When chalcopyrite SnMgP2 is calculated with DD-RSH-CAM with spin-orbit coupling, the calculated Eg^dir − Eg (DD-RSH-CAM) is 0.00 eV.
We ran r²SCAN+rVV10 on Ba6Bi3O2 [I4/mmm] and found that its crystal density is 6.16 g/cm3, its E_compound − E_competing phases is 63 meV/atom, its atomisation energy per atom is 4.18 eV per atom and its D(EF) is 0.54 per eV per atom.
We ran r²SCAN+U on WMnYRbO6 [P2_1] and found that its calculated direct band gap is 2.69 eV.
We ran r²SCANh on Sr3Ge2O7 [I4/mmm] and found that its calculated bandgap is 3.33 eV.
When Mn3Ni34O40 [I4/mmm] is calculated with Boltzmann equation in r²SCAN+U, the average frequency-normalised phonon broadening at 300 K from r2SCAN+U Boltzmann transport calculations is 1.46 %.
When Al2MgSiN4 [Pmn2_1] (temperature: 300) is calculated with Boltzmann equation in r²SCAN+rVV10, the orientation-averaged phonon thermal conductivity at 300 K from r²SCAN Boltzmann transport calculations is 105.59 W/m·K, the r2SCAN BTE phonon thermal conductivity κph in the direction of poorest heat conduction at 300 K is 101.59 W/m·K, the highest-to-lowest directional ratio of lattice thermal conductivity κl at 300 K obtained by solving the BTE with r2SCAN force constants is 1.08, the mean phonon Γ/ω at 300 K (r2SCAN BTE) is 0.28 % and the relative coherence contribution to the lattice thermal conductivity at 300 K (BTE, r2SCAN) is 0.27 %.
When the (10-1) Sn2Be2AsP3 surface [C2] is calculated with r²SCAN+rVV10, the surface energy γ is 1.13 J m-2.
When HfBa2O4 [I4/mmm] is calculated with r²SCANh, the calculated direct band gap is 4.82 eV, the crystal density is 7.37 g/cm3 and the E_compound − E_competing phases is -10 meV/atom.
When Zn4Dy8Ba5O21 [I4/m] is calculated with PBE0, the enthalpy of formation is -3.01 eV per atom.
We ran r²SCAN on the (110) surface of Ca3In2O6 [Pmc21] and found that its surface energy γ is 1.41 J m-2.
We ran r²SCAN on the (01-12) Ga2Co3Ta surface [P-3m1] and found that its surface energy γ is 2.10 J m-2.
When Au2PbF8 [P-1] is calculated with r²SCAN+rVV10, the shear modulus G is 14 GPa and the Young modulus is 38 GPa.
When RhScH3 [Pm-3m] is calculated with r²SCAN, the calculated bandgap is 0.00 eV.
We ran r²SCAN+rVV10 on the (311) surface of Sr4Cu2O7 [Cmmm] and found that its surface energy γ is 0.89 J m-2.
We ran GGA-PBEsol on the (02-27) V3Ti4 surface [R-3m] and found that its surface energy γ is 2.04 J m-2.
When the (101) Ga4Ti2Ho surface [I4/mmm] is calculated with r²SCAN, the E_vac − EF is 4.48 eV.